First-principles data

Formula & Symmetry & Case & Method & Remark & Result \\
\hline
Al$_4$GaFe$_7$(10-10) slab & P-3m1 & 3.5 Å film & r2SCAN & - & density of states within about 0.2 eV of the Fermi energy 0.561 states/eV per atom; degree of spin polarisation around E$_F$ -27.79 %; highest spin moment of any atom 2.816 Bohr magnetons \\
IrK$_2$Br$_6$ & Fm-3m & - & HISS+SOC & - & density of states within about 0.2 eV of the Fermi energy 0.496 states/eV per atom \\
Zn$_2$AgSc & F-43m & - & PBEsol & - & density of states within about 0.2 eV of the Fermi energy 0.409 states/eV per atom; mean magnitude of the group velocity on the Fermi surface 5.880 10⁵ m/s; shear modulus (VRH average) 28.78 GPa; Young's modulus (Voigt–Reuss–Hill average) 78.65 GPa; C$_{11}$ 113.4 GPa; C$_{12}$ 90.37 GPa \\
CuNiSr$_2$(11-20) slab & R3m & 8.3 Å film & r2SCAN+rVV10 & - & density of states within about 0.2 eV of the Fermi energy 0.687 states/eV per atom \\
Al$_2$Ti & Pmmn & - & PBEsol & - & density of states within about 0.2 eV of the Fermi energy 0.718 states/eV per atom \\
SnLa$_4$Se$_3$(100) slab & I4/mmm & 15.4 Å film & vdW-DF-C09 & - & density of states within about 0.2 eV of the Fermi energy 0.478 states/eV per atom \\
WCrN$_2$(11-20) slab & R3m & 4.3 Å film & vdW-DF-cx & not the ground state & density of states within about 0.2 eV of the Fermi energy 0.796 states/eV per atom; degree of spin polarisation around E$_F$ -8.47 %; highest spin moment of any atom 3.104 Bohr magnetons \\
Cr$_3$CN & Cmcm & - & v2-sregTM & - & density of states within about 0.2 eV of the Fermi energy 0.942 states/eV per atom \\